When ordered PtGe0.5Si0.5 [Pmc2_1, no. 26] is calculated with DFT-LDA (remark: without LO-TO splitting), the highest Γ-point phonon frequency is 389 cm-1.
We ran HSE06@PBE on the LiBeP(100) surface [P4/nmm, no. 129] (3.6 Å film) and found that its theoretical bandgap is 2.5 eV.
We ran PET-OMat-S (machine-learned potential) on the ordered Mg0.8Cd0.2O(010) surface [Immm, no. 71] (6.5 Å film) and found that its surface formation energy is 0.7 J m-2.
We ran GGA-PBEsol on the Co2ZrSi2(100) surface [I4/mmm, no. 139] (5.6 Å film) and found that its work function is 4.6 eV.
We ran GGA-PBEsol on Al substituting for Ge in KAgGeF6 [F-43m] (1 in 4) and found that its net spin magnetisation per cell is 0.999 Bohr magnetons and its largest local magnetic moment (spin contribution) is 0.203 Bohr magnetons.
We ran GGA-PBE on the (110) surface of CoRhAl2 [P4/mmm] (8.3 Å film) and found that its work function is 4.8 eV.
When the PtNi2(001) surface [Immm, no. 71] (7.7 Å film) is calculated with r2SCAN meta-GGA, the work function is 4.2 eV.
When the (010) surface of FeB-type TiSi [Pnma] (5.4 Å film) is calculated with GGA-PBEsol, the work function is 4.2 eV.
When CuNiTe2 [P-3m1, no. 164] is calculated with PET-OMat-S (machine-learned potential), the min. optical phonon freq. at Γ (imag. as negative) is 86.46 cm-1.
When Sn2CGe [P-4m2] is calculated with GGA-PBE, the density of electronic states g(E) within roughly 0.4 eV on either side of the Fermi level is 0.219 states/eV per atom.
We ran PBE+D3 on Ge substituting for In in CuInS2 [P63/mmc] (1 in 8) (remark: doubtful: it includes the strain energy of another functional's geometry) and found that its substitutional energy is 1.2 eV.
When NbW2S5Se [Cm] is calculated with rev-vdW-DF2, the density of electronic states g(E) within roughly 0.2 eV on either side of the Fermi level is 0.338 states/eV per atom.
When the Ba3ZnP2S(110) surface [P4/mmm, no. 123] (13.2 Å film) is calculated with HSE06@PBE, the theoretical E_g (direct) is 1.091 eV.
When wolframite-type ScTaO4 [P2/c] is calculated with HSEsol, the theoretical bandgap is 5.7 eV.
We ran GGA-PBE on the Sn2SiGe3(010) surface [Cm, no. 8] (4.2 Å film, hydrogen-capped) (remark: doubtful: it includes the strain energy of another functional's geometry) and found that its surface formation energy with respect to the bulk and H2 molecules is 0.325 J m-2.
We ran GGA-PBEsol on ordered Na0.75Li0.25F [Pm-3m, no. 221] and found that its theoretical bandgap is 6.6 eV.
We ran r2SCAN meta-GGA on the L12 MnPt3(111) surface [Pm-3m, no. 221] (4.5 Å film) and found that its work function is 5.1 eV.
We ran optB88-vdW on TiSi3O8 [P3m1] (remark: doubtful: it includes the strain energy of another functional's geometry) and found that its formation energy from the elements is -2.9 eV/atom.
We ran r2SCAN meta-GGA on ordered TiSi0.5Ge0.5 [P-6m2, no. 187] and found that its density of electronic states g(E) within roughly 0.4 eV on either side of the Fermi level is 0.437 states/eV per atom.
We ran PBE+D3(BJ) on a sheet of NaGeI3 [P21/m] (2 layers) and found that its EA is 3.3 eV.
When a substitutional O impurity at the N site (O_N) in AcN [P6_3mc, no. 186] (1 in 24) is calculated with r2SCAN meta-GGA, the length of lattice vector a is 4.273 Å, the unit-cell parameter c is 6.323 Å, the mean distance between the dopant and its 4 nearest neighbours is 2.555 Å and the relative change in mean atomic volume is 0.141 %.
When a substitutional N impurity at the C site (N_C) (site 2 of 2) in Si3CGe2 [Cm, no. 8] (1 in 6) is calculated with GFN1-xTB (tight binding), the density of electronic states g(E) within roughly 0.4 eV on either side of the Fermi level is 0.131 states/eV per atom.
When a substitutional C impurity at the N site (C_N) (site 5 of 8) in ordered Ge0.5Si2.5N4 [Pm, no. 6] (1 in 16) is calculated with PBEsol+D3, the net spin magnetisation per cell is 1 Bohr magnetons and the largest local magnetic moment (spin contribution) is 0.220 Bohr magnetons.
When a substitutional N impurity at the O site (N_O) (next to 1 Ge) in Hf2GeSiO8 [I-4, no. 82] (6.25% N) is calculated with GGA-PBEsol, the net spin magnetisation per cell is 1 Bohr magnetons and the largest local magnetic moment (spin contribution) is 0.737 Bohr magnetons.